LDA predicts that a two-dimensional (2D) nanosheet of HfSn3S8 in #164 (2L) has a conduction band minimum below the vacuum level of 6.1 eV.